DFT results

When an In atom (neighbours O at 2.06, 2.08, 2.08 and 2.09 Å; nearest metal In at 3.16 Å; 2.26 Å from the defect) at an O vacancy (charge +2; the missing O was bonded to 1 In, 1 Ga and 1 Zn; nearest metals Ga at 2.0 Å, Zn at 2.1 Å, In at 2.3 Å, Ga at 2.6 Å and Ga at 3.3 Å) in amorphous InGaZnO4 of low density (5.53 g/cm³) is calculated with LAK on r²SCAN geometries (remark: such values missed their lab check, which had only other elements; a learned potential made the glass; includes a lasting rearrangement of the glass), the ¹¹⁵In quadrupolar coupling constant C_Q is 299 MHz and the EFG asymmetry parameter η is 0.31.